* model 2 of the a-HfO<sub>2</sub>/a-SiO<sub>2</sub> interface with a nearby O vacancy and added N, 0.3 Å into the amorphous HfO2 from interface 1: DFT-HSE06 (remark: one site in one model; a metastable level; this method missed its lab check) (+2/+1) charge transition level above the a-HfO<sub>2</sub> VBM 1.16 eV
* V_O–H complex near the a-HfO<sub>2</sub>/a-Al<sub>2</sub>O<sub>3</sub> interface, 5.0 Å into the amorphous Al2O3 from interface 1: DFT-HSE06 (remark: one site in one model; the passivant doesn't stay bonded at the defect; includes a wider rearrangement of the stack; an unsure charge correction; its depth differs with its charge; this method missed its lab check) (+3/+1) charge transition level above the a-HfO<sub>2</sub> VBM 3.24 eV